With DFT-LDA, we obtain for a neutral Se vacancy in NbSe2 (P63/mmc) (24-atom cell, Nb-rich) (remark: doubtful: it includes the strain energy of another functional's geometry) a formation enthalpy of 1.24 eV.
Calculations on a neutral vacant N site (site 4 of 8) in trigonal InGaN2 (P3m1) (48 atoms per supercell, pure elements as reference) with SCAN (remark: doubtful: it includes the strain energy of another functional's geometry) yield a formation enthalpy of 1.86 eV.
With DFT (PBEsol), we obtain for a neutral Si-on-Ti antisite defect in orthorhombic TiSi (Cmmm) (+0.8% biaxial (010) strain, 32-atom supercell, Si-rich conditions) a formation enthalpy of -0.09 eV.
With r2SCAN meta-GGA, we obtain for a neutral vacant Nb site in rhombohedral HfNbCN (R3m) (28 atoms per supercell, pure elements as reference) a formation enthalpy of 3.05 eV.